DFT results

Task: estimate the r2SCAN result for monoclinic Ca2AgInS4 (Cm).
Answer: volume 26.8 Å³/atom